{"compound": "VZrSr2O6", "space_group": "P4/mmm", "system": "biaxial ε∥ = +1.5%, (001) plane", "method": "WC", "net spin moment [Bohr magnetons per atom]": 0.10}